First-principles data

When the A-type step on the (111) surface of cobalt disilicide (CoSi2) (CaF2 structure, single-trilayer step on unreconstructed (335) vicinal, complete Si/Co/Si terraces of width 11.9 Å, next-to-lowest-energy PBEsol edge termination at the center of the chemical potential window, 5-coordinate Si as its least coordinated site, stoichiometry preserved) is calculated with PBEsol (remark: the same calculation in r2SCAN+rVV10 missed its lab check), the step formation energy per period is 1210 meV and the step formation energy per length is 322.0 meV/Å.
We ran LDA on rescaled PBEsol geometries on the [001] step on the (110) surface of molybdenum disilicide (MoSi2) (C11b structure, unreconstructed, one layer high, from the vicinal (320) surface with terraces 11.3 Å wide) (remark: the same calculation in r2SCAN+rVV10 missed its lab check) and found that its step formation energy per period is 1288 meV and its step formation energy per length is 165.3 meV/Å.
We ran r2SCAN+rVV10 on rescaled PBEsol geometries on the [001] step on the (110) surface of tungsten disilicide (WSi2) (C11b structure, unreconstructed, one layer high, from the vicinal (210) surface with terraces 6.8 Å wide) (remark: this method missed its lab check) and found that its step formation energy per period is 1153 meV and its step formation energy per length is 147.9 meV/Å.
We ran r2SCAN+rVV10 on rescaled PBEsol geometries on the [1-10] step on the (110) surface of nickel monoaluminide (NiAl) (space group Pm-3m) (unreconstructed single-layer step, vicinal (4 4 -1) surface, terrace width 11.4 Å, second most stable edge termination in PBEsol at mid-range chemical potentials, lowest-coordinated atom Ni (CN 7), deficit of 0.5 Al atoms per period relative to bulk and terraces) (remark: this method missed its lab check) and found that its step formation energy per period (chemical potentials midway between the pure elements' limits) is 970 meV, its step formation energy per length (chemical potentials midway between the pure elements' limits) is 240.0 meV/Å, its step formation energy per period (Ni-rich, at pure Ni's chemical potential) is 625 meV and its step formation energy per period (Al-rich, at pure Al's chemical potential) is 1314 meV.